Crystal	Space group	System	Method	Result
ZnMg3Si2O8	Cm	+3% uniaxial deformation along [001], cell otherwise fixed	HSE	lowest optical phonon at the zone centre (negative if imaginary) 81.54 cm⁻¹
Sc2N	P6_3mc	(11-20) biaxial strain, ε = +1.2%	PET-MAD-S 1.6 (machine-learned potential)	lowest optical phonon at the zone centre (negative if imaginary) 61.07 cm⁻¹
BeCu2SnTe4	I-4	-2.4% uniaxial strain along [100], other dimensions held	MACE-MPA-0 (machine-learned potential)	lowest optical phonon at the zone centre (negative if imaginary) 57.93 cm⁻¹
CoB	Pnma	(010) biaxial strain, ε = +3%	MACE-MPA-0 (machine-learned potential)	lowest optical phonon at the zone centre (negative if imaginary) 152.0 cm⁻¹
Sn3S4Se2	C2/m	uniaxial strain ∥ [010]: -4.5%	HSE06+D3(BJ)	lowest optical phonon at the zone centre (negative if imaginary) 50.86 cm⁻¹
Ti2IrAg	P4/mmm	-	HSE	lowest optical phonon at the zone centre (negative if imaginary) -79.44 cm⁻¹
YInSc2N4	P2/m	-	GGA-PBEsol	lowest optical phonon at the zone centre (negative if imaginary) 114.6 cm⁻¹
CrNb3C4	Pm-3m	+2% (001) biaxial strain, out-of-plane dimension fixed	r²SCAN	lowest optical phonon at the zone centre (negative if imaginary) 175.4 cm⁻¹
chalcopyrite AlCuSe2	-	-	rVV10	lowest optical phonon at the zone centre (negative if imaginary) 58.25 cm⁻¹; mean lattice thermal conductivity at 300 K 4.447 W/(m K); lattice thermal conductivity across the c axis at 300 K 4.307 W/(m K); lattice thermal conductivity along the c axis at 300 K 4.728 W/(m K); mean lattice thermal conductivity at 300 K with a single isotope of each element 4.481 W/(m K)
TiAl3-type Pd3In	I4/mmm	+0.75% uniaxial strain along [110]	r²SCAN	lowest optical phonon at the zone centre (negative if imaginary) 131.3 cm⁻¹
Al3InAs2Sb2	R3m	-	AM05	lowest optical phonon at the zone centre (negative if imaginary) 38.26 cm⁻¹
SnCoLa2	R3m	-	r²SCAN	lowest optical phonon at the zone centre (negative if imaginary) 81.25 cm⁻¹
NbNi	P2_1/m	-	r²SCAN	lowest optical phonon at the zone centre (negative if imaginary) 94.56 cm⁻¹
AlNi4Sb	F-43m	-	GGA-PBEsol	lowest optical phonon at the zone centre (negative if imaginary) -106.1 cm⁻¹
TiNbS3Te	P3m1	-	rVV10	lowest optical phonon at the zone centre (negative if imaginary) 23.92 cm⁻¹
L10 CuAu	P4/mmm	-	AM05	lowest optical phonon at the zone centre (negative if imaginary) 143.2 cm⁻¹
Sn2Cu	I4/mcm	in the unit cell of AgSn2	HSE	lowest optical phonon at the zone centre (negative if imaginary) 32.15 cm⁻¹
AlZr4C2As	P-6m2	-	PET-OMAD-S (machine-learned potential)	lowest optical phonon at the zone centre (negative if imaginary) 85.88 cm⁻¹
TaRuCo	P63/mmc	-3% uniaxial strain along [0001]	r²SCAN	lowest optical phonon at the zone centre (negative if imaginary) 86.97 cm⁻¹
CdSiP2	I-42d	uniaxial strain ∥ [100]: +1.5%	GGA-PBEsol	lowest optical phonon at the zone centre (negative if imaginary) 64.19 cm⁻¹
WCaF6	Fm-3m	-	GGA-PBEsol	lowest optical phonon at the zone centre (negative if imaginary) 40.01 cm⁻¹
SnSc2MgO6	R3	at 4 GPa	r²SCAN	lowest optical phonon at the zone centre (negative if imaginary) 198.8 cm⁻¹; mean electronic relative permittivity 3.976; long-wavelength refractive index (mean over directions) 1.994; birefringence (extraordinary less ordinary index) -0.057
CaPdSiN	P4/nmm	-	PET-OMAD-S (machine-learned potential)	lowest optical phonon at the zone centre (negative if imaginary) 119.8 cm⁻¹
orthorhombic SiS2	-	uniaxial strain ∥ [100]: +1.5%	PET-MAD-S 1.6+D3(BJ) (machine-learned potential)	lowest optical phonon at the zone centre (negative if imaginary) 73.06 cm⁻¹
Co3CaSr2Si6	C2/m	-	r²SCAN	lowest optical phonon at the zone centre (negative if imaginary) 84.64 cm⁻¹
BaSn3Te4	Cmmm	-	PET-MAD-S 1.6 (machine-learned potential)	lowest optical phonon at the zone centre (negative if imaginary) -65.52 cm⁻¹
Cs2AgI	P4/mmm	-	SevenNet-l3i5 (machine-learned potential)	lowest optical phonon at the zone centre (negative if imaginary) 23.89 cm⁻¹
PdIrNb2	P4/mmm	-	GGA-PBEsol	lowest optical phonon at the zone centre (negative if imaginary) 102.3 cm⁻¹; resistivity from phonons at 300 K (in the basal plane) 16.45 μΩ cm; resistivity from phonons at 300 K (along c) 21.00 μΩ cm; electron-phonon coupling constant λ 0.722; electrons' mean free path at 300 K 5.178 nm
AgAu2In2	P-3m1	-	MACE-MPA-0 (machine-learned potential)	lowest optical phonon at the zone centre (negative if imaginary) 40.44 cm⁻¹
Al3PtWTi	Amm2	-	PET-OMat-S (machine-learned potential)	lowest optical phonon at the zone centre (negative if imaginary) 103.5 cm⁻¹
NiLa2As2	I4/mmm	-	HSE12	lowest optical phonon at the zone centre (negative if imaginary) 51.51 cm⁻¹
ZnMg2N2	I4/mmm	uniaxial strain ∥ [100]: +1%	GGA-PBEsol	lowest optical phonon at the zone centre (negative if imaginary) 160.3 cm⁻¹; mean lattice thermal conductivity at 300 K 15.76 W/(m K); lattice thermal conductivity across the c axis at 300 K 14.33 W/(m K); lattice thermal conductivity along the c axis at 300 K 18.61 W/(m K); mean lattice thermal conductivity at 300 K with a single isotope of each element 16.74 W/(m K)